Computed values

DFT (LDA) predicts that Se substituting for Sn in alpha-Sn (Fd-3m) (1 in 32) (remark: doubtful: the average over energy may be far from the value at the Fermi level itself, and can even change the other way) has an electronic density of states near the Fermi level (within about 0.4 eV) of 0.204 states/eV per atom. DFT-r2SCAN predicts that neutral V_Ga in Sc3Rh2PdGa3 (P31m) (27-atom cell) has an average outward movement of the atoms coordinating the defect site of -0.016 Å and a maximum atomic displacement in the host lattice of 0.286 Å. DFT-PBEsol predicts that Al_Mg (12-fold site) in magnesium germanide (P4/nmm) (1 in 16) has a ΔE_sub of 0.21 eV. DFT-HSE06 predicts that Pd4AuIn3 (P4/mmm) has an electronic density of states near the Fermi level (within about 0.4 eV) of 0.301 states/eV per atom. r²SCAN+D3(BJ)-ATM gives a sheet of InSe2 an ionization energy of 5.88 eV. vdW-DF2 predicts that neutral V_Fe (site 1 of 5) in Fe7Co (Pmmm) (32-atom cell) (remark: doubtful) has a total magnetization of the cell of 70 μB. DFT-PBEsol gives YWN3(010) (Pmc2_1) (17.7 Å film) an ionization energy of 5.01 eV. DFT-HSE06 predicts that hexagonal triuranium octaoxide has a computed gap between the highest occupied and lowest unoccupied levels of 0.000 eV and a largest local magnetic moment (spin contribution) of 0.585 μB. DFT-HSE06 gives YbPd2 (Fd-3m) an electronic density of states near the Fermi level (within about 0.4 eV) of 0.327 states/eV per atom. DFT-HSE06 gives neutral Ge_Fe (next to 1 Co, 9 Fe and 4 Ge) in Fe4CoGe2 (R-3m) (28-atom cell) (remark: doubtful: the cells may be in different spin or electronic states, so their differences needn't come from the stated change) an electronic density of states near the Fermi level (within about 0.4 eV) of 0.300 states/eV per atom, a spin polarisation near the Fermi level of -30.09 % and a total magnetization of the cell of 45.87 μB. DFT-PBEsol predicts that Mn_Ni in Ni3In (Pm-3m) (8.33% Mn) has an electronic density of states near the Fermi level (within about 0.4 eV) of 1.034 states/eV per atom, a spin polarisation near the Fermi level of -11.89 %, a total magnetization of the cell of 5.436 μB and a largest local magnetic moment (spin contribution) of 3.388 μB. DFT-r2SCAN gives GaAl3N2P2 (P3m1) a cell parameter a of 3.503 Å and a cell parameter along the c axis of 11.54 Å. DFT-HSE06 predicts that Sb substituting for Ge in Mg3IrGa3Ge2 (P31m) (1 in 6) has an electronic density of states near the Fermi level (within about 0.4 eV) of 0.265 states/eV per atom. DFT-PBEsol predicts that neutral Hf_Fe in Hf2MoFe3 (R-3m) (24-atom cell, from the pure elements) (remark: not the ground state) has an E_form of 1.48 eV. WC gives DyPtSb (F-43m) a magnetic moment per atom of 1.67 μB per atom. DFT-PBEsol predicts that Se_Te (site 1 of 2) in Y8GaTe4S3 (R-3m) (1 in 8) has a ΔE_sub of -0.82 eV. DFT-PBEsol gives a sheet of AuCoF6 a largest local magnetic moment (spin contribution) of 2.824 μB. r²SCAN+SOC predicts that the (001) surface of BaZnSn2 (Cmcm) (4.7 Å film) has an E_vac − E_F of 3.59 eV. DFT-r2SCAN gives Cu3Si2(10-11) (R-3m) (4.6 Å film) (remark: doubtful) an electronic density of states near the Fermi level (within about 0.2 eV) of 0.290 states/eV per atom. DFT-PBEsol predicts that neutral V_Na (site 1 of 5) in Na4NiTeO6 (P-1) (48-atom cell, from the pure elements) has an E_form of 2.30 eV. PET-OMat-S (machine-learned potential) predicts that lead(II) telluride(11-20) (P6_3/mmc) (11.2 Å film) has a specific surface energy of 0.31 J m-2. DFT (LDA) gives the (11-20) surface of RbKZn2P2 (P-3m1) (6.1 Å film) a computed band gap of 1.03 eV. DFT-HSE06 predicts that Fe5Co2Pt2Ni (P4mm) has a computed band gap of 0.00 eV. DFT-PBEsol gives SrCa2Ir(001) (Cmcm) (13.8 Å film) an E_vac − E_F of 2.78 eV.